First-principles data

Hf1 P2 S2 Zr1 (space group Imm2) was studied in r2SCAN+SOC (remark: doubtful: it includes the strain energy of another functional's geometry), where its ΔHf equals -1.5 eV/atom.

YRu2P2 (space group I4/mmm) (on the lattice of ScRu2P2) was studied in HSE06, where its minimum optical phonon frequency ω_min at the Γ point (imaginary modes negative) equals 121.5 cm⁻¹.

Within LDA, InGa3Te2S2 (space group P3m1) is found to have an elastic constant C44 of 11.66 GPa and a ν_VRH of 0.261.

Within optB88-vdW, Al1 Pt1 Sr2 (space group R3m) is found to have a compression modulus of 28 GPa.

Ag2 B1 Ga1 Se4 (space group I4̄) was studied in r²SCAN, where its elastic constant C44 equals 9.96 GPa, its ν_VRH equals 0.397, its polycrystalline longitudinal elastic wave velocity vl equals 3.865 km s⁻¹, its shear sound speed (polycrystalline) equals 1.599 km s⁻¹ and its Debye temperature (elastic) equals 192.3 K.

Al1 Ga2 La4 (space group R3̄m) was studied in HSE06, where its cell volume per atom equals 30 Å^3/atom.

Al1 B1 N1 P1 (space group P3m1) (-1% uniaxial strain along [1-100]) was studied in r²SCAN, where its lattice parameter a equals 3.135 Å, its c lattice constant equals 5.311 Å, its ρ equals 3.022 g/cm3, its mean distance to the closest neighbouring atom equals 1.767 Å, its minimum distance from N to its nearest neighbors equals 1.607 Å and its maximum distance from N to its first-shell neighbors equals 1.607 Å.

Within PBEsol, Pb3MgSeTe3 (space group Amm2) is found to have a compression modulus of 38 GPa.

Within HSE06+D3(BJ), ZrP2O6F2 (space group P-3m1) (+3% biaxial strain in the (0001) plane) is found to have a theoretical smallest valence-to-conduction band gap at the same k-point of 5.668 eV, an energy difference ΔE with respect to the unstrained lattice of 14.60 meV/atom and an average of the two in-plane principal stresses (tension taken as positive) of 5.870 GPa.

Within vdW-DF-cx, Ba1 H2 Pd1 (space group R3̄m) is found to have a minimum optical phonon frequency ω_min at the Γ point (imaginary modes negative) of 69.21 cm⁻¹.

Within SevenNet-l3i5 (machine-learned potential), Ag1 Au1 Ni8 (space group P2/m) is found to have a minimum optical phonon frequency ω_min at the Γ point (imaginary modes negative) of 16.14 cm⁻¹.

K2 Li2 Sn1 Te4 (space group Fmm2) (+3.6% biaxial strain in the (001) plane) was studied in HISS, where its theoretical energy band gap equals 2.1 eV.

Within PBEsol, C3 Ir2 N1 Pt2 Sr4 (space group Fmmm) (remark: without LO-TO splitting) is found to have a maximum zone-center phonon frequency (no LO-TO splitting) of 944 cm⁻¹.

Within r2SCAN+rVV10, Mo1 Se8 Ti1 W2 (space group P3m1) is found to have a minimum optical phonon frequency ω_min at the Γ point (imaginary modes negative) of 15.17 cm⁻¹.

Within LDA, Al1 Ga1 S1 Se2 (space group Cc) is found to have a ΔHf of -0.8 eV/atom.

L12 Mn₃Pt (space group Pm3̄m) (-1.2% uniaxial strain along [110]) was studied in r²SCAN, where its ρ equals 9.791 g/cm3, its mean distance to the closest neighbouring atom equals 2.748 Å, its minimum distance from Mn to its nearest neighbors equals 2.748 Å, its maximum distance from Mn to its first-shell neighbors equals 2.802 Å and its average Poisson strain equals 0.763 %.